Simulation summary

We ran r2SCAN with semicore states on a Ga atom (bonded to 4 O at 1.82 to 1.86 Å) in amorphous oxide with a metal composition of In:Ga:Zn = 3:1:1 (quenched, defect-free, sample ID 8) (remark: such values missed their lab check; a learned potential made the glass) and found that its quadrupole coupling C_Q of ⁷¹Ga is 16.5 MHz.